First-principles data

formula; symmetry; method; result
Sr6Ni4Ga2O17; P-6; r2SCAN+U; "density 5.24 g/cm³; energy above competing phases 35 meV/atom"
tetragonal GaPt2Lu5; #140; DFT-r2SCAN; "density 12.05 g/cm³; energy above competing phases 48 meV/atom; cohesive energy 5.39 eV/atom; states at Fermi level 0.98 per eV per atom"
hexagonal AuRh6Ge3As; #187; DFT-r2SCAN; "density 11.15 g/cm³; cohesive energy 5.02 eV/atom; states at Fermi level 0.361 per eV per atom"
SmNi2Ge2; I4/mmm; DFT-r2SCAN; "density 8.39 g/cm³; energy above competing phases -65 meV/atom; states at Fermi level 0.64 per eV per atom"